First-principles data

Task: estimate the DFT (r2SCAN) result for Ba3PtO4 (P-1).
Answer: V/N 18.6 A^3/atom

Task: estimate the r2SCAN+rVV10 result for HgAg<sub>2</sub>GeTe<sub>2</sub>S<sub>2</sub> (#5).
Answer: V/N 26.4 A^3/atom